Ru at the Σ5 (001) twist grain boundary in fcc Cu, substituting for Cu, 3.13 solute atoms per nm²
functional: r2SCAN meta-GGA
remark: the functionals differ on the solute's moment
μ(Ru solute): 0.98 μB